Compound  Space group  Case  Functional  Remark  Density of states at the Fermi level [states/(eV atom)]
NbSi2  P6222  free-standing 0.37 nm thick (10-10) film, 5 atomic layers, both faces Si-terminated and cut 0.66 Å above the next Si layer  RPBE on rescaled r2SCAN geometries  -  0.586
WC  P$\bar{6}$m2  vacancies created by randomly removing C atoms, defect-to-lattice-site ratio 5.9:100, corresponding to 12% of the carbon positions  r2SCAN on PBEsol geometries  -  0.28
Ag  Fm$\bar{3}$m  freestanding 0.41 nm thick membrane with (100) surface orientation, made, number of atomic layers N = 2  r2SCAN meta-GGA  -  0.309
RuAl  Pm$\bar{3}$m  freestanding [100]-oriented nanowire, 1.84 nm in diameter,, 60 atoms/cell, cell formula Al$_{30}$Ru$_{30}$  RPBE on rescaled r2SCAN geometries  functionals differ widely on its moments  0.860